| Compound | Space group | Case | Method | Result |
|---|---|---|---|---|
| LiAgPbSe<sub>2</sub> | P2/c | - | PET-OMat-S (machine-learned potential) | atomic volume 25.5 Å^3/atom |
| LiAg<sub>2</sub>PCl<sub>6</sub> | R3 | -3% equibiaxial strain in (0001) | rev-vdW-DF2 | atomic volume 31.3 Å^3/atom |
| chalcopyrite-type CuPN<sub>2</sub> | - | +0.8% equibiaxial strain in (100) | GLLB-SC | calculated minimum direct energy gap 4.171 eV |
| AgZnIn<sub>2</sub> | R-3m | -1.2% equibiaxial strain in (0001) | PBEsol | density of states within about 0.2 eV of the Fermi energy 0.316 states/eV per atom; avg. Fermi velocity v<sub>F</sub> 9.493 10⁵ m/s; strain-induced change in total energy 1.473 meV atom⁻¹; average in-plane normal stress (+ tensile, − compressive) -1.154 GPa |
| CoNi<sub>2</sub> | P-3m1 | - | BEEF-vdW | total magnetic moment per atom 1.00 μB per atom |
| C<sub>4</sub>Cl<sub>6</sub> | C2/m | - | r2SCAN+rVV10 | m<sub>e</sub>* 1.71 m0 |
| Cs2H4AsPO8 | C2 | - | MACE-MPA-0 (machine-learned potential) | atomic volume 16.4 Å^3/atom |
| weberite-type La<sub>3</sub>NbO<sub>7</sub> | Pnma | +2.4% equibiaxial strain in (100) | r2SCAN+SOC | harmonic mean of the directional hole effective masses 2.899 m0 |